| Compound | Symmetry | Case | Functional | Remark | Result |
|---|---|---|---|---|---|
| SnGeBi4Te8 | - | sheet, +1.2% biaxial strain in its plane | DFT (PBE) | doubtful | mh* (harmonic average over directions) 0.720 m_0 |
| w-boron nitride | P63mc | under uniaxial strain of +3% in the [0001] direction, other dimensions fixed | r2SCAN meta-GGA | - | mh* (harmonic average over directions) 0.662 m_0; strain energy Es 16.23 meV atom⁻¹; uniaxial normal stress (compression negative) 28.10 GPa |
| LiSAF (LiSAF) | - | - | DFT (PBE) | doubtful | mh* (harmonic average over directions) 7.227 m_0 |
| Ga2AlN3 | R3 | - | DFT-LDA | - | mh* (harmonic average over directions) 0.518 m_0 |
| SrPbTiSnO6 | P4/nmm | - | DFT (PBE) | doubtful | mh* (harmonic average over directions) 1.329 m_0 |
| Mg2SiO4 | Fd-3m | +1.8% shear strain between [001] and [110] | DFT (PBE) | doubtful | mh* (harmonic average over directions) 2.521 m_0 |
| RbAlSiO4 | P63 | uniaxial strain ε = -3% along [11-20] | DFT (PBE) | doubtful | mh* (harmonic average over directions) 1.984 m_0 |
| TiSiC2 | P3m1 | - | DFT-LDA | - | mh* (harmonic average over directions) 0.940 m_0; arithmetic mean of the Voigt and Reuss shear moduli 77.87 GPa; Hill-averaged Young's modulus 206.7 GPa; stiffness matrix element C11 355.5 GPa; stiffness matrix element C12 121.8 GPa |
| TiRuTe | F-43m | - | DFT (PBE) | - | mh* (harmonic average over directions) 0.598 m_0; arithmetic mean of the Voigt and Reuss shear moduli 53.99 GPa; Hill-averaged Young's modulus 144.2 GPa; stiffness matrix element C11 219.9 GPa; stiffness matrix element C12 109.6 GPa |
| rhombohedral Al4C3 | R-3m | +3.6% biaxial strain in the (11-20) plane | r2SCAN meta-GGA | doubtful | mh* (harmonic average over directions) 0.638 m_0 |
| ordered Sr0.5Ca0.5SnO3 | P4/mmm | - | DFT (PBE) | doubtful | mh* (harmonic average over directions) 1.051 m_0 |
| GaBN2 | P3m1 | - | AM05 | - | mh* (harmonic average over directions) 0.700 m_0 |
| cubic perovskite barium zirconate | - | - | LAK | doubtful | mh* (harmonic average over directions) 1.317 m_0 |
| ordered Mg2Hf0.5Ti0.5Se4 | P2221 | - | PBEsol+U | - | mh* (harmonic average over directions) 0.544 m_0 |
| sodium lanthanum titanate (NaLaTi2O6) | Amm2 | +3.6% [010]/[001] shear strain | AM05 | doubtful | mh* (harmonic average over directions) 1.313 m_0 |
| K3LaI6 | Fm-3m | - | DFT (PBEsol) | doubtful | mh* (harmonic average over directions) 1.328 m_0 |